| Compound | Space group | Case | Method | Lattice constant a [Å] | b-axis length [Å] | Lattice constant c [Å] | Average bond length at the dopant site (6 nearest neighbors) [Å] | ΔV_atom/V_atom [%] |
|---|---|---|---|---|---|---|---|---|
| Nb₂AsP | P1 | substitutional Hf on the Nb site (site 2 of 4), 1 in every 12 substituted | DFT (r2SCAN) | 3.404 | 6.315 | 6.807 | 2.625 | 1.007 |